The reaction [C4H9S]* + HfCl4 → Cl* + [C4H9S]HfCl3* at a full inhibitor layer of butanethiol (bound by BuSH + OH* → C4H9S* + H2O; 3.8 per nm²) on hydroxylated monoclinic HfO2(-111), with 2.3 terminal OH and 2.3 bridging OH per nm² (1.31 nm² cell, gas at 10 Pa) was studied in transition-state theory on HSE06-D3(BJ)//r2SCAN+rVV10 (remark: not checked against measurements; from a constrained structure, not a true saddle; in the adsorbed product the ligand only bridges to the surface; the product can fall back, so it assumes a further step that takes 1 s; the top may be a constrained point on the way into the layer; the top of the way in, as none of the reaction's own was located; with estimated vibrations), where its log10 of the net rate per site in s⁻¹, ignoring competing reactions (150 °C) equals 3.5, its log10 of the net rate per site in s⁻¹, ignoring competing reactions (250 °C) equals 3.2 and its log10 of the net rate per site in s⁻¹, ignoring competing reactions (350 °C) equals 1.9.